DFT results

| Formula | System | Functional | Remark | Stable charge across the gap of Si [e] |
|---|---|---|---|---|
| Si dangling bond (backed by three O) with added H near the interface of SiO2 on Si(001) (model 2) | z = 2.6 Å into amorphous SiO2, with z = 0 at interface 1 | HSE06 | one site in one model; shallow levels aren't counted; a lower structure may be missing | 0.00 |